First-principles data

Q: What does DD-r2SCAN give for interstitial Au in 4H-SiC (P63mc) (net spin 1 μB at charge +2 and 0 μB at charge +1, in a metastable form at charge +1)?
A: The total mass-weighted distortion ΔQ (+2/+1) is 1.39 amu^½ Å and the largest single-atom relaxation between charge states +2 and +1 is 0.10 Å.

Task: estimate the DD-r2SCAN result for a P_{O} center in monoclinic hafnium oxide (on the O site with 3 Hf neighbours at a mean 2.08 Å, net spin 1 μB at charge +6 and 0 μB at charge +5, in a metastable form at charge +5) (remark: it has rearranged away from the named sites; one charge is never the lowest (negative U); an unsure charge correction).
Answer: total mass-weighted distortion ΔQ (+6/+5) 6.29 amu^½ Å and largest single-atom relaxation between charge states +6 and +5 0.65 Å

Q: What does DD-r2SCAN give for a Li_{Ga} center in monoclinic gallium oxide (on the Ga site with 4 O neighbours at a mean 1.84 Å, net spin 2 μB at charge 0 and 1 μB at charge -1)?
A: The total mass-weighted distortion ΔQ (0/-1) is 2.40 amu^½ Å and the largest single-atom relaxation between charge states 0 and -1 is 0.19 Å.

Q: What does HSE06 give for a P_{Al} center in α-alumina (net spin 1 μB at charge -3 and 0 μB at charge -4) (remark: one charge is never the lowest (negative U); an unsure charge correction)?
A: The total mass-weighted distortion ΔQ (-3/-4) is 2.92 amu^½ Å and the largest single-atom relaxation between charge states -3 and -4 is 0.28 Å.

Q: What does HSE06 give for a Pd_{Si} center in quartz (silica) (P3221, No. 154) (net spin 2 μB at charge 0 and 1 μB at charge -1, in a metastable form at charge -1) (remark: the spin is unsure; a lower state was found)?
A: The total mass-weighted distortion ΔQ (0/-1) is 3.50 amu^½ Å and the largest single-atom relaxation between charge states 0 and -1 is 0.33 Å.

Q: What does r2SCAN give for an Ir_{Si} center in β-silicon nitride (net spin 1 μB at charge -4 and 0 μB at charge -5) (remark: an unsure charge correction)?
A: The total mass-weighted distortion ΔQ (-4/-5) is 2.13 amu^½ Å and the largest single-atom relaxation between charge states -4 and -5 is 0.13 Å.

Q: What does r2SCAN give for the Zn_{Si}-Fe_{i} complex in c-silicon (net spin 4 μB at charge 0 and 3 μB at charge -1)?
A: The total mass-weighted distortion ΔQ (0/-1) is 1.32 amu^½ Å and the largest single-atom relaxation between charge states 0 and -1 is 0.14 Å.

Q: What does DD-r2SCAN give for a Hg_{Ga} center in α-gallium nitride (net spin 2 μB at charge +1 and 1 μB at charge 0)?
A: The total mass-weighted distortion ΔQ (+1/0) is 2.69 amu^½ Å and the largest single-atom relaxation between charge states +1 and 0 is 0.17 Å.

Task: estimate the HISS result for an Ir_{Ge} center in alpha-germanium (net spin 0 μB at charge +1 and 1 μB at charge 0).
Answer: total mass-weighted distortion ΔQ (+1/0) 2.90 amu^½ Å and largest single-atom relaxation between charge states +1 and 0 0.12 Å